formula	system	theory	remark	Bader charge of Mn [e]	net spin magnetization [μ_B]
an extra Mn atom in amorphous Al2O3	charge +1, mean over cells' lowest sites	r2SCAN meta-GGA	a learned potential made the glass; charge or spin leaves the guest in some cells	1.03	4.5